Calculated properties

Calculations on the Al2Ti3Se8Br2(0001) surface in No. 166 with r²SCAN+rVV10 yield an ionization potential (IP) of 6.64 eV. With r²SCAN+rVV10, we obtain for the (010) surface of MgZnBeTe3 in Cc a specific surface energy of 0.43 J/m^2. Calculations on MgAl6GeP8 in No. 6 with r2SCAN yield a formation energy of -0.64 eV atom⁻¹. As measured, MgTiO3 (geikielite, R-3) has a density of 3.895 g/cm³ (299 K, X-ray cell volume). With r2SCAN, we obtain for MgTiO3 (magnesium titanate) in No. 73 a D_calc of 3.87 g/cm³, a formation energy with respect to competing phases of 21 meV per atom and a crystal binding energy relative to isolated atoms of 6.20 eV atom⁻¹. With r²SCAN+rVV10, we obtain for the In5Bi3O(111) surface in No. 140 a workfunction of 4.04 eV. Calculations on In2Se2S in No. 109 with derived from a search for surface states (r²SCAN+rVV10) yield a surface-to-bulk band gap ratio (semilocal DFT) of 0.00 %. Calculations on the YNiZn11(021) surface in No. 12 (no spin) with r2SCAN yield a specific surface energy of 1.22 J/m^2. Calculations on TiTcO4 in P-421m with HSE06 yield a calculated electronic band gap of 2.16 eV. With r2SCAN, we obtain for TmAgSe2 in No. 19 (remark: 4f moments left out) a magnetic moment per atom of 0.00 μ_B/atom. With r²SCAN+rVV10, we obtain for BiAsS3 in No. 14 a shear modulus G of 17 GPa and a Young modulus of 41 GPa. Calculations on AgHgCdInSe4 in No. 82 with r²SCAN+rVV10 yield a calculated electronic band gap of 0.23 eV. Calculations on Nd2Te3O12 in No. 15 with r2SCAN yield an O vacancy formation energy E_vac at the surface of -0.33 eV. With r2SCAN, we obtain for Sc3Ru5Si in No. 166 a formation energy of -0.54 eV atom⁻¹. Calculations on Mn2AlB in No. 187 with r2SCAN yield a magnetic moment per atom of 0.00 μ_B/atom. Calculations on interstitial H in Ni2GaSi3 in P42/mcm with r2SCAN yield a H-induced change in net cell magnetic moment (one atom added) of 0.00 μB. Calculations on CrB-type YCo in Cmcm with r2SCAN yield an average volume per atom of 20.9 Å^3/atom.